Computed values

DD-PBE0 predicts that N on O's site in amorphous InGaZnO4 of low density (4.75 g/cm³) (at an O site originally bonded to In at 2.11 Å, In at 2.14 Å, In at 2.26 Å) (remark: a learned potential made the glass; not checked against measurements, and a related check on crystals missed; a single hole may be bound too weakly; one site in one model) has a charge-state transition level (+/0) under the CBM of 1.76 eV, a charge-state transition level (0/-) under the CBM of 1.13 eV, a charge-state transition level (+/0) referenced to the VBM of 2.55 eV and a charge-state transition level (0/-) referenced to the VBM of 3.18 eV.